Calculated properties

a (110)-oriented WAlO4 surface (space group C2/m, no. 12) (film thickness 14.5 Å) was studied in MACE-MPA-0 (machine-learned potential) (remark: doubtful), where its surface energy equals 1.1 J/m².

ordered Ir3Te0.5S1.5 (space group R3, no. 146) was studied in PET-OMAD-S (machine-learned potential) (remark: doubtful: the cell and its end members may not have kept one structure), where its energy of mixing from Ir3Te2 and Ir3S2 in the R32 structure equals 29.85 meV/atom.

The (100) surface of LaScTiIr2 (space group I-4m2) (4.3 Å film) was studied in MACE-MPA-0 (machine-learned potential), where its surface energy equals 1.1 J/m².

Within LDA, TiFe2Al5 (space group I4/mmm) is found to have a magnetic moment of 0.4 μB per atom.

a (001)-oriented SrCa2Ir surface (space group Cmcm, no. 63) (film thickness 4.6 Å) was studied in PBEsol, where its work function equals 2.7 eV.

Ga_Si (site 1 of 2) in orthorhombic SiAs2 (space group Pbam, no. 55) (on 1 of 16 sublattice sites) was studied in rVV10, where its substitution energy equals 0.2 eV.

Within r2SCAN, neutral V_Te (site 1 of 6) in Sc2Te3 (space group P-1, no. 2) (Sc-rich limit, 40-atom supercell) is found to have a formation energy of 1.1 eV.

The (110) surface of Ru3B (space group Cmcm) (8.0 Å film) was studied in HSE06, where its density of states within about 0.2 eV of the Fermi level equals 0.718 states/eV per atom.

Within HLE16, a (010)-oriented ordered LiBr0.5I0.5 surface (space group Cm, no. 8) (film thickness 10.8 Å) is found to have an ionization energy of 7.9 eV.

Within HSE06+D3, a sheet of Te2O3F2 (space group P-1, no. 2) (2 layers thick) is found to have a calculated band gap of 4.9 eV.

a (100)-oriented SrScAs surface (space group I4/mmm, no. 139) (film thickness 8.7 Å) was studied in HSE06, where its work function equals 3.1 eV.

Within PET-OMat-S (machine-learned potential), a neutral Mo-on-W antisite in WMo2S5Te (space group P3m1) (63-atom cell, from the pure elements) (remark: doubtful: it includes the strain energy of another functional's geometry) is found to have a formation energy of -0.2 eV.

Mg_Zn (site 1 of 2) in SrZn3 (space group Pmmn, no. 59) (with 4.17% magnesium) was studied in r2SCAN+SOC, where its density of states within about 0.4 eV of the Fermi level equals 0.442 states/eV per atom.

a (100)-oriented Nb2Co2In surface (space group P4/mbm, no. 127) (film thickness 7.0 Å) was studied in PBEsol, where its work function equals 4.1 eV.

FePd2Pt2 (space group Cm, no. 8) was studied in r2SCAN, where its formation energy equals -0.2 eV per atom.

a (100)-oriented K2NiF4-type Ca2SiO4 surface (space group I4/mmm, no. 139) (film thickness 3.6 Å) was studied in HSE06, where its mean distance to the nearest neighbour equals 1.903 Å, its distance between the film's outermost nuclei equals 2.705 Å and its shortest distance between two atoms equals 1.705 Å.

A (100) film of Ca2CuFeO3S (about 8 Å thick) was studied in r2SCAN (remark: doubtful: the cell isn't fully relaxed), where its density of states within about 0.2 eV of the Fermi level equals 0.142 states/eV per atom, its spin polarisation near the Fermi level equals -13.58 % and its largest spin moment on one atom equals 3.757 μB.

Within HSE06, hexagonal MgB2 is found to have a density of states within about 0.4 eV of the Fermi level of 0.172 states/eV per atom.

Within r2SCAN+rVV10, a (100)-oriented LaNi2SbN surface (space group Cmcm, no. 63) (film thickness 7.5 Å) is found to have a surface energy of 1.4 J/m².

Within HSEsol+SOC, a (11-20)-oriented La2RhSe surface (space group R-3m, no. 166) (film thickness 6.2 Å) is found to have a calculated band gap of 0.0 eV.

Neutral V_Te in Zr3Te2 (space group I4/mmm, no. 139) (Zr-rich limit, 25-atom supercell) was studied in rVV10, where its formation energy equals 1.4 eV.

Within r2SCAN+SOC, neutral V_W in WMoSn (space group I4/mmm, no. 139) (30 atoms/cell) is found to have a density of states within about 0.4 eV of the Fermi level of 0.452 states/eV per atom.

Within LDA, Nb2Rh (space group I4/mcm, no. 140) is found to have a density of states within about 0.2 eV of the Fermi level of 0.841 states/eV per atom.

a (110)-oriented Pd5CuIn4 surface (space group P4/mmm, no. 123) (film thickness 4.5 Å) was studied in SOGGA, where its calculated band gap equals 0.0 eV.

Within PBEsol, Ru_Fe in TaVFe4 (space group F-43m, no. 216) (on 1 of 16 sublattice sites) (remark: doubtful) is found to have a lattice constant a of 6.613 Å, a mean distance from the doped site to its 6 nearest neighbours of 2.397 Å and a change in volume per atom of 1.723 %.

Neutral N_i in RuRh2 (space group P-3m1, no. 164) (Ru-rich limit, 27-atom supercell) was studied in MS2 (remark: doubtful: it includes the strain energy of another functional's geometry), where its formation energy equals 1.3 eV.

InGa2Al3P6 (space group C2, no. 5) was studied in PBEsol, where its electron effective mass equals 0.40 electron masses.

Neutral V_Zn (site 3 of 3) in Zn6S2Se3Te (space group P-4m2, no. 115) (24 atoms/cell) was studied in LDA, where its calculated widest gap near the Fermi level equals 1.209 eV and its calculated gap between filled and empty levels equals 0.000 eV.

Within rev-vdW-DF2, a sheet of HfSHBr (space group R3m, no. 160) (1L) (remark: doubtful) is found to have an ionization energy of 6.8 eV.

Within HSE06, neutral V_Mg in NiAs-type MgSe (space group P63/mmc, no. 194) (36 atoms/cell) (remark: doubtful: the moment doesn't fit the electron count, so bands are partly filled on this k-mesh) is found to have a calculated widest gap near the Fermi level of 2.988 eV, a calculated gap between filled and empty levels of 0.000 eV, a net spin moment of the cell of 1.5 μB and a largest spin moment on one atom of 0.147 μB. Experiment gives undoped MgSe (zincblende, F-43m) a band gap of 4.0 eV.

Within PBEsol, Fe8Co (space group I4/mmm, no. 139) is found to have a magnetic moment of 2.2 μB per atom.

Within r2SCAN, the (0001) surface of Co3Ni (space group P63/mmc) (7.9 Å film) (remark: doubtful: it includes the strain energy of another functional's geometry) is found to have a surface energy of 2.3 J/m².